DFT results

Q: What does PBEsol give for AlNaGe in P4/nmm, no. 129?
A: The formation energy is -0.19 eV/atom.

Q: What does WC give for TaB in Fm-3m, no. 225 (remark: without LO-TO splitting)?
A: The highest zone-center phonon is 602 cm-1.

Q: What does PBEsol give for Al2LuLaO6 in R32, no. 155?
A: The hole mass (harmonic mean over directions) is 0.919 m_e.

Q: What does LAK give for TiHfLaKO6 in F-43m, no. 216?
A: The calculated smallest direct gap is 2.990 eV.

Q: What does PBE give for NiLiP in P4/nmm, no. 129 (on the lattice of LiBeP)?
A: The mean distance to the nearest neighbour is 2.366 Å and the mean distance from the Ni site to its 4 nearest neighbours is 2.263 Å.

Task: estimate the PBE+U result for Hf2MnTlF11 in C2/m, no. 12.
Answer: lattice constant a 9.658 Å, lattice constant b 7.320 Å, lattice constant c 7.787 Å and β of the conventional cell 115.0 °

Q: What does PET-OMAD-S (machine-learned potential) give for Ti2HfCN2 in P3m1, no. 156?
A: The shear modulus (Hill average) is 167.4 GPa, the Young's modulus (Hill average) is 410.5 GPa, the elastic constant C11 is 462.6 GPa, the elastic constant C12 is 131.4 GPa, the elastic constant C13 is 155.9 GPa and the elastic constant C33 is 435.2 GPa.

Q: What does GFN1-xTB (tight binding) give for wurtzite AlP (+1% uniaxial strain along [11-20])?
A: The volume is 21.6 Å³/atom.